{"formula": "PtTiSe4", "sg": "No. 164", "case": "Sb replacing Ti, 1 of 4 replaced", "xc": "PBE", "remark": "doubtful: it includes the strain energy of another functional's geometry", "substitution energy [eV]": 2.88}